First-principles data

tetragonal SnBeAg2S4 in I-4 (bands: hse06, direction: fastest, kelvin: 300, field: 20, length: 50) was studied in ensemble Monte Carlo (on r²SCAN's valleys corrected by HSE06), where its transient electron drift velocity averaged over the initial 50 nm at 20 kV/cm equals 0.70 10⁷ cm/s and its electron drift mobility in the field direction from Monte Carlo simulation equals 530 cm2/V·s.
Within G0W0@r²SCAN, orthorhombic niobium disilicide in Cmcm is found to have an excited-electron lifetime at 2 eV from one-shot GW of 8.6 fs, a G0W0 electron inelastic scattering length at 2 eV of 4.1 nm, a G0W0 electron inelastic scattering length at 5 eV of 1.4 nm, an inelastic lifetime τ of 2 eV holes in the G0W0 approximation of 10.1 fs and a hole IMFP at 2 eV (G0W0) of 5.93 nm.
Within r²SCAN, the (100) surface of Ga7AlP8 in F-43m is found to have a surface energy per unit area of 1.25 J/m2.
Within r²SCAN, Mg2Ti5C3 in R-3m is found to have an enthalpy of formation of -0.65 eV per atom.
Sc3AlN2 in Cmcm was studied in HSE, where its theoretical E_gap equals 0.00 eV.
zinc-blende InP in F-43m was studied in evGW0, where its theoretical E_gap equals 1.51 eV. Experiment gives it a band gap of 1.35 eV (sphalerite, at Γ).
orthorhombic AuZr3S in Cmcm (temperature: 300, mass of: S, mass: 91.0) was studied in Boltzmann equation in r²SCAN, with S's mass set to 91 (remark: without scattering by electrons; metallic, and in good metals electrons carry most of the heat; the lattice part leaves out scattering by electrons, so may be too high), where its phonon thermal conductivity along the b axis at room temperature from r²SCAN Boltzmann transport calculations with the mass of one atomic species modified equals 1.93 W m-1 K-1 and its lattice thermal conductivity along the c axis at room temperature (BTE, r2SCAN, one element's mass modified) equals 4.51 W m-1 K-1.
Within r²SCAN, Reuss's bound at 300 K, MgZn4Te5 in I-4 is found to have a r2SCAN Reuss-averaged bulk modulus at room temperature of 45.4 GPa.